Computed values

| Formula | System | Theory | ⁶⁹Ga quadrupole coupling constant [MHz] | Integrated spin magnetization in the atom's Voronoi volume [electrons] |
|---|---|---|---|---|
| wurtzite GaN | Fe substitutional on Ga neighboring a F substitutional on N, charge +1, spin 2, about Cs symmetry, nucleus: Ga with 4 N at 1.91 to 1.96 Å, 3.22 Å from the atom with the most spin, mean of 2 alike | PBEsol on HSE06 geometries | 6.95 | 0.014 |